[HISS] silicon dangling bond with three oxygen back bonds near the interface between SiO₂ and Si(001) (model 2), 2.6 Å into the a-SiO₂ from interface 1 (remark: one site in one model; its depth differs with its charge; the same calculation in HSE06 missed its lab check): trap energy ET − EV for the +1/0 transition, referenced to the Si valence band = 0.06 eV